Formula  Symmetry  Functional  Result
La4Cu4O4SeS3  P4mm  r²SCAN  mean on site force constant (La) 188 N/m; mean on site force constant (Cu) 36 N/m; mean on site force constant (O) 147 N/m; mean on site force constant (Se) 98 N/m; mean on site force constant (S) 94 N/m
NiPdAs  P-62m  r²SCAN  superconducting temperature at other mu star (0.10) 1.4 K; superconducting temperature at other mu star (0.16) 0.44 K
In4As3P  P-43m  r2SCAN+rVV10  mean on site force constant (In) 134 N/m; mean on site force constant (As) 156 N/m; mean on site force constant (P) 155 N/m
zinc diphosphide  Pna2_1  r2SCAN + SOC  undoped Seebeck coefficient (a, 900 K) 220 μV/K; undoped Seebeck coefficient (b, 900 K) -238 μV/K; undoped Seebeck coefficient (c, 900 K) -213 μV/K